Calculated properties

According to HSE, the point defect O(i)^{0} in rhombohedral LiAlPb2O6 (space group #146) (40-atom cell) has a theoretical width of the largest electronic gap close to E_F of 1.710 eV and a theoretical HOMO-LUMO gap of 1.710 eV. According to GGA-PBEsol, the (11-20) surface of Hf2AlN (space group R-3m) (9.5 Å film) has a surface energy per unit area of 2.13 J m-2. According to GGA-PBEsol, the (10-10) surface plane of rhombohedral Sc2S3 (space group #167) (7.4 Å film) has a surface energy per unit area of 0.55 J m-2. At the GGA-PBEsol level, the point defect Pd(i)^{0} in tetragonal PtPdSn4 (space group #123) (24-atom cell) shows a density of states within about 0.4 eV of the Fermi energy of 0.423 states/eV per atom. According to HSE, the (100) surface plane of tetragonal YFe4Si2 (space group #136) (3.5 Å film) has a density of states within about 0.2 eV of the Fermi energy of 0.384 states/eV per atom and a largest atomic spin magnetic moment of 3.064 Bohr magnetons. At the r2SCAN+rVV10 level, Ge substituting for Al (8-fold site) in MnIr2Al3 (space group P4/mmm) (1 in 12) shows a density of states within about 0.4 eV of the Fermi energy of 0.269 states/eV per atom, a spin polarization ratio near the Fermi energy of -24.22 %, a total spin magnetic moment of the cell of 10.99 Bohr magnetons and a largest atomic spin magnetic moment of 3.038 Bohr magnetons. At the HSE level, TiHf2S6 (space group P-31m) shows a theoretical bandgap energy of 1.39 eV. At the TM level, tetragonal KGaPo2 (space group #140) (remark: doubtful: it includes the strain energy of another functional's geometry) shows an enthalpy of formation of -0.53 eV per atom.